Within one-shot HSE06 on r²SCAN+rVV10 orbitals and geometries, an unsupported w-GaN(0001) film (P6_3mc, 7 cation layers) (2×2 lateral cell, 3 adsorbed OH⁻ on the positive polar face and 3 H⁺ on the negative one, 1 Al on Ga sites per 35 Å² in the first cation layer of the negative face) (remark: not checked against measurements) is found to have a solution energy (taking up wurtzite AlN and giving off wurtzite GaN) of 0.040 eV per Al.
Within PBEsol on r²SCAN+rVV10 geometries, an m-ZrO$_2$ (-111) slab in vacuum (P21/c, 6 cation layers) (2 H$_2$O adsorbed per face, 2 Al for Zr and 1 O vacancy per 44 Å² cell, dopants in the second cation layer) (remark: not checked against measurements) is found to have a solution energy (taking up corundum and giving off monoclinic ZrO2) of 0.996 eV per Al.